Computed values

At the PET-MAD, by classical dynamics level, Al1 Ni2 Y2 (space group No. 71) (temperature: 800) shows a mean CLTE, 300 K to 800 K (MD, universal potential) of 14.2 10⁻⁶/K.